At the AM05+U level, Sr2NbTiO6 (P4/mmm) (-1% biaxial strain in the (001) plane) shows a density of electronic states g(E) within roughly 0.2 eV on either side of the Fermi level of 0.188 states/eV per atom.
According to GGA-PBEsol, Cs2Tl2BrCl5 (#107) has an average volume per atom of 34.6 Å³ per atom.